Simulation summary

Task: estimate the TASK on r²SCAN geometries result for F-43m GaAs containing 3.4×10²⁰ cm⁻³ of Al_Ga defects (1.56% of Ga sites) (neutral dopants in a periodic supercell, undoped r2SCAN lattice parameters, without SOC) (remark: not checked against measurements).
Answer: theoretical energy gap of the pure host crystal 1.543 eV and theoretical lowest unoccupied minus highest occupied band energy in the doped supercell over the k-point set 1.567 eV

Task: estimate the HSE06 on r²SCAN geometries result for 4H-SiC (P63mc) with V on 2.78% of the C sites (1.3×10²¹ cm⁻³) (periodic array of neutral dopants, site beside 4 Si (hexagonal), at the undoped r2SCAN lattice, site symmetry m, no spin-orbit coupling) (remark: not checked against measurements).
Answer: theoretical energy gap of the pure host crystal 3.137 eV

Task: estimate the LAK on r²SCAN geometries result for F-43m BAs containing 5.7×10²⁰ cm⁻³ of Si_As defects (1.56% of As sites) (neutral dopants in a periodic supercell, undoped r2SCAN lattice parameters, without SOC) (remark: not checked against measurements).
Answer: theoretical energy gap of the pure host crystal 1.714 eV

Task: estimate the HSE06 on r²SCAN geometries result for beta-Ga2O3 (C2/m) containing 3.2×10²¹ bismuth atoms per cubic centimeter in place of 8.33% of its gallium atoms (periodic neutral impurity centers, 6 O in the first coordination shell, pristine r2SCAN lattice vectors, non-SOC calculation) (remark: not checked against measurements).
Answer: theoretical energy gap of the pure host crystal 4.151 eV and theoretical lowest unoccupied minus highest occupied band energy in the doped supercell over the k-point set 3.166 eV

Task: estimate the LAK on r²SCAN geometries result for Br-doped wurtzite CdSe (P6₃mc) with Br on 2.78% of the Se sites (4.9×10²⁰ cm⁻³) (periodic dopant array, charge state q = 0, cell fixed to the undoped r2SCAN+rVV10 lattice, no SOC) (remark: not checked against measurements).
Answer: theoretical energy gap of the pure host crystal 1.469 eV